Computed values

SnF₄ (tin tetrafluoride) [P2/c, #13]; PBE0; calculated smallest direct gap: 6.332 eV
zinc-blende gallium(III) arsenide; HSE06; calculated smallest direct gap: 1.014 eV; vs observed: band gap 1.43 eV (sphalerite, at Γ)